DFT results

Crystal, Space group, Functional, Remark, Energy relative to the I4/mcm structure [meV/atom]
CoGe2, "Pnnm, no. 58", hybrid DFT (HSE06), doubtful: it includes the strain energy of another functional's geometry, 2.16
SrNbO3, "R-3c, no. 167", mBEEF, doubtful: it includes the strain energy of another functional's geometry, 0.22